Simulation summary

When the (010) surface of NbCuTe2 (P21/m) (5.7 Å film) is calculated with hybrid DFT (HSE06) (remark: doubtful: it includes the strain energy of another functional's geometry), the E_surf is 0.5 J m⁻².
We ran DFT-PBEsol on Bi substituting for Si (site 1 of 3) in VNi2Si3 (P-4m2) (16.7% Bi) and found that its spin polarization near the Fermi level is 22.80 %, its cell spin magnetic moment is 1.52 μB and its highest spin moment of any atom is 0.632 μB.
When AlV3O6 (Cm) is calculated with SevenNet-0 (machine-learned potential), the volume per atom is 11 Å^3/atom.
When the (100) surface of AuAg2In (I-4m2) (8.3 Å film) is calculated with HISS, the computed band gap is 0.0 eV.
We ran rev-vdW-DF2 on an atomically thin sheet of Hf2 Nb1 S8 Sn1 (P2/m, #10) (thickness of 2 layers) and found that its electronic density of states near the Fermi level (within about 0.2 eV) is 0.284 states/eV per atom.
We ran r2SCAN+SOC on MgTaN2 (I41/amd) and found that its electronic density of states near the Fermi level (within about 0.2 eV) is 0.200 states/eV per atom.
We ran DFT-PBEsol on a thin film exposing the (100) face of Nb1 W8 (thickness ~10 Å, Mo replacing the outermost W atoms) (remark: doubtful) and found that its electronic density of states near the Fermi level (within about 0.2 eV) is 0.912 states/eV per atom.
When La2Ir2AlGa2 (Cm) is calculated with PET-OMAD-S (machine-learned potential), the modulus of rigidity (Hill average) is 33.16 GPa, the Young's modulus (Voigt–Reuss–Hill average) is 89.75 GPa, the highest zone-center phonon frequency of the computed cell is 301.4 cm-1, the ΔH_mix relative to La₂Ir₂Al₃ (C2/m) and La₂Ir₂Ga₃ (C2/m) is 1.015 meV per atom, the ν_H is 0.353 and the speed of sound (longitudinal, polycrystalline) is 3.875 km/s.
We ran DFT (r2SCAN) on N substituting for S (site 2 of 4) in a sheet of TaMo3S4Se4 (1 in 12) (remark: doubtful) and found that its work function φ is 5.6 eV.
When the (112̄0) Ag1 Cu4 Ni1 surface (P3̄m1, #164) (7.8 Å slab) is calculated with hybrid DFT (HSE06) (remark: doubtful: it includes the strain energy of another functional's geometry), the E_surf is 1.2 J m⁻².
We ran DFT-PBEsol on Be1 Te4 Zn3 (P4̄3m, #215) and found that its lattice parameter along the a axis is 5.955 Å, its theoretical density is 5.626 g/cc, its average distance from each atom to its closest neighbor is 2.522 Å and its average nearest-neighbor distance around Te (CN = 4) is 2.580 Å.
We ran DFT (r2SCAN) on Al at the Zn position (Al_Zn) in Cu2 Sc3 Zn1 (P4/mmm, #123) (1 out of 4) and found that its substitution energy E_sub is -0.1 eV.
When a thin film exposing the (100) face of Fe1 Ni8 Pt2 (ca. 12 Å thick, in the ordered crystal's own setting, outermost Pt sites occupied by Pd) is calculated with HSE12s, the computed band gap is 0.0 eV.
When the (001) V1 W1 surface (P4/nmm, #129) (12.2 Å slab) is calculated with hybrid DFT (HSE06), the work function φ is 4.3 eV.
We ran DFT (r2SCAN) on a neutral Nb vacancy defect (Vac_Nb) in Nb2 Ni3 Si1 (R3̄m, #166) (24-atom cell, μ_i = μ_i(pure element)) and found that its E_f is 2.1 eV.
We ran MACE-MPA-0 (machine-learned potential) on Al5 Co2 Ni1 (R3̄m, #166) and found that its modulus of rigidity (Hill average) is 47.61 GPa, its Young's modulus (Voigt–Reuss–Hill average) is 126.7 GPa, its elastic modulus C11 is 207.0 GPa, its elastic modulus C12 is 111.2 GPa, its elastic modulus C13 is 74.98 GPa and its elastic modulus C33 is 194.4 GPa.